{"formula": "YVO₃", "sg": "Pnma, orthorhombic", "case": "(100) surface, outermost layer 2 O, subsurface Y", "xc": "r²SCAN+U", "isotropic part of the surface stress tensor (positive for tension) [N/m]": 0.2}
{"formula": "Ti₂B₃", "sg": "Cmcm, orthorhombic", "case": "(010) surface, outermost layer Ti, subsurface B", "xc": "DFT (r2SCAN)", "isotropic part of the surface stress tensor (positive for tension) [N/m]": 3.7}